We ran TM on tetragonal BaVNiAs$_2$ (I$\bar{4}$m2) (remark: doubtful: it includes the strain energy of another functional's geometry) and found that its formation energy is -0.77 eV per atom.